Computed values

Sc6SbSe5 [C2/m]; r²SCAN; shortest Sc–Se bond length: 2.69 Å; shortest Sc–Sb bond length: 2.85 Å
K2CrI4 [I4/mmm]; r2SCAN+U+rVV10; shortest Cr–I bond length: 2.82 Å; shortest K–I bond length: 3.45 Å
Sr2Al2Si [C2/m]; r²SCAN; shortest Al–Si bond length: 2.50 Å; shortest Sr–Al bond length: 3.27 Å; shortest Sr–Si bond length: 3.29 Å
Ba2AmTaO6 [C2/m]; r²SCAN; shortest Ta–O bond length: 2.00 Å; shortest Am–O bond length: 2.31 Å; shortest Ba–O bond length: 2.71 Å
Ni2AuZn4 [I4/mmm]; r²SCAN; shortest Au–Zn bond length: 2.54 Å; shortest Ni–Zn bond length: 2.54 Å
Sc3Ga2Ge3 [I4cm]; r²SCAN; shortest Ga–Ge bond length: 2.58 Å; shortest Sc–Ge bond length: 2.59 Å
Ag3VTe4 [Pmn21]; r2SCAN+rVV10; shortest V–Te bond length: 2.49 Å; shortest Ag–Te bond length: 2.74 Å
Zn3V9O16 [C2]; r2SCAN+U; shortest V–O bond length: 1.91 Å; shortest Zn–O bond length: 1.95 Å
half-Heusler yttrium platinum antimonide; r²SCAN; shortest Pt–Sb bond length: 2.85 Å; shortest Y–Pt bond length: 2.85 Å
RbKNa2Br4 [P2/m]; r2SCAN+rVV10; shortest Na–Br bond length: 2.99 Å; shortest K–Br bond length: 3.27 Å; shortest Rb–Br bond length: 3.32 Å
PbGa2Cl2F6 [P-3m1]; r2SCAN+rVV10; shortest Ga–F bond length: 1.79 Å; shortest Ga–Cl bond length: 2.13 Å; shortest Pb–F bond length: 2.44 Å
FeRh3Ga2 [P-3m1]; r²SCAN; shortest Rh–Ga bond length: 2.56 Å; shortest Fe–Rh bond length: 2.60 Å
SrSnAs [P4/nmm]; r2SCAN+rVV10; shortest Sn–As bond length: 2.55 Å; shortest Sr–As bond length: 3.12 Å
Cd(NH2)I [Pmma]; r2SCAN+rVV10; shortest N–H bond length: 1.02 Å; shortest Cd–N bond length: 2.14 Å; shortest H–I bond length: 2.92 Å
C8H18N12 [P-1]; r2SCAN+rVV10; shortest H–N bond length: 1.02 Å; shortest C–H bond length: 1.09 Å; nearest-neighbour N–N distance: 1.28 Å; shortest C–N bond length: 1.34 Å
Ba4Sr3Mg2 [C2/m]; r²SCAN; shortest Ba–Mg bond length: 3.70 Å; shortest Sr–Mg bond length: 3.81 Å; shortest Ba–Sr bond length: 3.96 Å
Sc6Au5In [Immm]; r²SCAN; shortest Sc–Au bond length: 2.86 Å; shortest Sc–In bond length: 3.01 Å
ScMn2CP [Cmcm]; r²SCAN; shortest Mn–C bond length: 1.82 Å; shortest Mn–P bond length: 2.31 Å; shortest Sc–C bond length: 2.45 Å
TlCdRhCl6 [P312]; r2SCAN+rVV10; shortest Rh–Cl bond length: 2.35 Å; shortest Cd–Cl bond length: 2.62 Å; shortest Tl–Cl bond length: 3.12 Å
TlNbO(P2O7) [P21/c]; r²SCAN; shortest P–O bond length: 1.48 Å; shortest Nb–O bond length: 1.74 Å; shortest Tl–O bond length: 2.57 Å
Gd2TeI2 [R-3m]; r2SCAN+rVV10; shortest Gd–Te bond length: 3.02 Å; shortest Gd–I bond length: 3.17 Å
LaMo6Se4S4 [P1]; r²SCAN; shortest Mo–S bond length: 2.40 Å; shortest Mo–Se bond length: 2.56 Å; shortest La–S bond length: 2.83 Å
KTc2O2F9 [P2/c]; r2SCAN+rVV10; shortest Tc–O bond length: 1.63 Å; shortest Tc–F bond length: 1.86 Å; shortest K–F bond length: 2.74 Å
Sr3Ag2Au9 [Immm]; r²SCAN; nearest-neighbour Au–Au distance: 2.72 Å; shortest Ag–Au bond length: 2.86 Å; shortest Sr–Au bond length: 3.24 Å